Simulation summary

Crystal & Symmetry & System & Theory & Remark & Result & experimental value \\
\hline
CsLaAu$_4$ & P6/mmm & (0001) slab & r2SCAN meta-GGA & - & work function 1.3 eV & - \\
RbSnTeCl & Pmn2$_1$ & - & a search for surface states (r2SCAN) & - & theoretical band gap narrowing due to unoccupied surface states 0.00 eV; theoretical extension of filled surface states into the gap from the valence band edge 0.11 eV; theoretical energy range of the band gap covered by surface states 0.11 eV & - \\
GaN doped with beryllium (10^15.7 atoms/cm³) and indium (10^19 atoms/cm³) and grown in 10^0 bar of hydrogen at 700 °C and anion share 1 & - & - & VASP (PBEsol with hybrid band edges) & hydrogen from H2 or its compound with the anion, whichever gives it the lower chemical potential & acceptor transition level relative to the VBM 0.406 eV & - \\
YPd$_2$In & Fm$\bar{3}$m & - & r2SCAN meta-GGA & - & net spin moment 0.0 μ_B/atom & - \\
PtCdSi & P4/nmm & - & r2SCAN meta-GGA & - & net spin moment 0.0 μ_B/atom & - \\
Pt3Ge & R-3c & no spin & r2SCAN+rVV10 & - & formation energy per atom -0.3 eV atom⁻¹ & - \\
Ca$_2$Ir$_2$I & P$\bar{6}$m2 & face: (0 0 1) & r2SCAN meta-GGA & - & {0001} Wulff area fraction 51 % & - \\
TlCuWS$_4$ & I$\bar{4}$ & - & r2SCAN+rVV10 & - & formation energy per atom -0.6 eV atom⁻¹ & - \\
NdCuO$_2$ & P6$_3$/mmc & - & DFT (PBEsol) & - & static relative permittivity 12 & - \\
Mg-doped GaN (10^15.6 cm⁻³) grown at 750 °C with an anion share of 1 & - & - & our DFT code (r2SCAN) & - & E$_F$ (T = 300 K) 0.268 eV & - \\
0.95 µm of GaAs, doped to 1e15 cm⁻³ & - & - & PBE phonon scattering with HSE06-matched bands in an energy-diffusion equation & - & electron drift velocity v$_d$ at breakdown 0.512 10⁷ cm/s & - \\
CsBa$_2$NbO$_5$ & I4/mcm & - & HSE06 hybrid DFT & - & theoretical E$_{gap}$ 3.3 eV & - \\
Pb2GeSiO6 & P-31c & - & r2SCAN+rVV10 & - & formation energy per atom -2.0 eV atom⁻¹ & - \\
1e15 cm⁻³ doped Al$_2$Ga$_2$As$_3$P of thickness 1.6 µm & - & - & band-to-band tunnelling in the simulated diode, from HSE06-matched PBE bands & an upper limit & log10 tunnel current at BV -20 A/cm² & - \\
Y3Cu4Sn4 & Immm & - & r2SCAN meta-GGA & - & formation energy per atom -0.6 eV atom⁻¹ & - \\
CuScO2, doped with 10^19.85 cm⁻³ Mg, grown at 1100 °C with anion share 1 and copper share 1 & - & - & HSE06 defect energies in mass-action equilibrium & in holes, at the solubility limit & log10 of the doping limit per cubic centimeter 19.30 & - \\
AlN (2H polytype, 9 µm layer, dopant conc. 2E+15 cm⁻³) & - & - & DFT (PBEsol) & - & energy of formation from the binary constituents 0.0 meV atom⁻¹ & - \\
ThZnPN & P4/nmm & (102) slab & HSE06, with the vacuum from r2SCAN+rVV10 & - & HSE06 ionisation potential (IP) 4.32 eV; EA (HSE06) 3.29 eV & - \\
H in W with 25 ppm vacancies at 500 °C and −1 GPa & - & - & PBE with harmonic solubility and trapping & positive pressure is hydrostatic tension & log₁₀ of the apparent Sieverts' constant K$_S$ in mol/(m³·√Pa) -2.57 & - \\
−2.5%-strained AlAs with one Cd atom knocked off its site & - & - & DFT (PBEsol) & - & Frenkel-pair formation energy E$_{FP}$ 3.67 eV & - \\
YPd$_3$Se$_4$ & Pm$\bar{3}$n & - & r2SCAN+rVV10 & - & formation energy per atom -0.9 eV atom⁻¹ & - \\
CsLi$_2$Cl$_3$ & I4/mmm & - & HSE06 hybrid DFT & - & theoretical min. direct gap 7.06 eV & - \\
LiAgO$_2$ & P2$_1$/c & - & r2SCAN+rVV10 & - & formation energy per atom -0.9 eV atom⁻¹ & - \\
BaPt$_2$Ag$_2$ & I4/mmm & - & DFT (PBE) & - & formation energy per atom -0.3 eV atom⁻¹ & - \\
ScS$_2$ & P$\bar{3}$m1 & (10$\bar{1}$1) slab & DFT (PBE) & - & surface energy per unit area 0.1 J/m² & - \\
Rb$_2$SnOF$_4$ & P4/mmm & - & r2SCAN+rVV10 & - & formation energy per atom -2.8 eV atom⁻¹ & - \\
Cs2PdPt2Se4 & Fmmm & (001) surface & r2SCAN+rVV10 & - & surface energy per unit area 0.2 J/m² & - \\
MgHg & Pm-3m & - & r2SCAN meta-GGA & - & net spin moment 0.0 μ_B/atom & - \\
Pt$_2$CuZn & P4/mmm & - & r2SCAN meta-GGA & - & D$_{calc}$ 15.61 g/cc; E$_{hull}$ (compound itself excluded from the hull) -6 meV atom⁻¹; atomisation energy per atom 4.60 eV atom⁻¹; N(E$_F$) 0.35 per eV per atom & - \\
Th$_3$Si$_5$ & P$\bar{6}$2m & - & r2SCAN+rVV10 & - & D$_{calc}$ 8.01 g/cc; atomisation energy per atom 6.08 eV atom⁻¹; N(E$_F$) 0.564 per eV per atom & Th3Si5 (hexagonal, P6/mmm): density 7.91 g/cm³ (theoretical (X-ray) density) \\
orthorhombic BeSiN$_2$ & Pna2$_1$ & - & r2SCAN+rVV10 & - & D$_{calc}$ 3.25 g/cc; E$_{hull}$ (compound itself excluded from the hull) -150 meV atom⁻¹; atomisation energy per atom 6.03 eV atom⁻¹ & density 3.24 g/cm³ (298 K, X-ray) \\
NaNbTe₂ & No. 194 & - & r2SCAN+rVV10 & - & formation energy per atom -0.8 eV atom⁻¹ & - \\